At the r2SCAN meta-GGA level, ScHf4Ti (Amm2) (-2.4% (100) biaxial strain) shows a maximum first-shell bond length around hafnium of 3.150 Å and an out-of-plane strain ε⊥ for the (100) orientation of 1.683 %.
At the r2SCAN meta-GGA level, C49 HfSi2 (Cmcm) shows a maximum first-shell bond length around hafnium of 2.952 Å.
At the r2SCAN meta-GGA level, HfO2 (Pca21) (-3% uniaxial strain along [010]) shows a maximum first-shell bond length around hafnium of 2.233 Å and a mean transverse strain ε_trans of 0.865 %.